r2SCAN gives SrMnSbAs in Pnma a ΔEf of -0.89 eV/atom.

r2SCAN predicts that Be3Ti5Ta2N9 in R3m has a ΔEf of -1.59 eV/atom.

r2SCAN+D3 gives Mg(OH)2·H2O in P21 a ΔEf of -1.56 eV/atom.

r2SCAN+U gives Li2Fe3VO8 in Imm2 a ΔEf of -2.00 eV/atom.

r2SCAN+rVV10 predicts that Ba3Sn2O5(OH)4 in C2 has a ΔEf of -2.13 eV/atom.

r2SCAN+U+rVV10 predicts that FeCrBr4 in Pc has a ΔEf of -0.89 eV/atom.

r2SCAN+rVV10 gives Co4Mn5S8Cl2 in P-4m2 a ΔEf of -0.91 eV/atom.

r2SCAN+U predicts that SrLaTiO4 in Fmm2 has a ΔEf of -3.41 eV/atom.